TaW2Re intermetallic [Fm-3m] was studied in DFT-HSE06, where its volume equals 15.9 Å³/atom.

Pt4Zn2Ga [Immm] was studied in optB86b-vdW, where its net moment equals 0.00 μB/atom.

The (0001) surface of erbium tungsten boride (ErWB4) [P6/mmm] was studied in DFT-r2SCAN, where its work function equals 3.54 eV.

B2AsP [P-4m2] was studied in DFT-r2SCAN, where its energy of formation equals -0.28 eV/atom.

LiGa2Al4SnAs7 [R3m] was studied in DFT-r2SCAN, where its volume equals 23.6 Å³/atom.

Within DFT-r2SCAN, Y6C2O2N [C2/m] is found to have a volume of 16.7 Å³/atom.

Ni8Pd intermetallic [I4/mmm] was studied in DFT-r2SCAN, where its net moment equals 0.71 μB/atom.

Within DFT-r2SCAN, lanthanum magnesium nitride (La7Mg2N8) [R-3m] is found to have an energy of formation of -1.22 eV/atom.

Within DFT-HSE06, Bi2O3 (bismuth(III) oxide) [Cmce] is found to have a calculated band gap of 2.72 eV. When Bi2O3 (P21/c) is measured, the band gap is 2.9 eV.

ZrW3O8 [P3m1] was studied in r2SCAN+U, where its bulk modulus equals 207 GPa.

Rb2MgHgCdTe4 [I222] was studied in r2SCAN+rVV10, where its energy of formation equals -0.86 eV/atom.

barium silver telluride (BaAg2Te2) [Pnma] was studied in DFT-HSE06, where its calculated least direct gap equals 1.47 eV.

Within r2SCAN, static, by perturbation theory, AgBiP2Se6 [P312] is found to have a powder-averaged static d of 61.79 pm/V and a largest static d for like polarisations of 89.54 pm/V.

Within DFT-r2SCAN, ScMnCo4Al2 intermetallic [P4/mmm] is found to have a net moment of 0.00 μB/atom.

copper palladium oxide (Cu2PdO3) [C2/c] was studied in r2SCAN+U, where its bulk modulus equals 170 GPa.

BaLa2In2O7 [P42/mnm] was studied in DFT-r2SCAN, where its energy of formation equals -2.82 eV/atom.